formula & space group & method & result \\
\hline
SrCl$_2$F$_4$ & Fddd, No. 70 & PBE0 & magnetic moment 0.0 μB/atom \\
WAlO$_4$ (010) surface & Cmmm, No. 65 & r²SCAN+U & surface formation energy 0.9 J m⁻² \\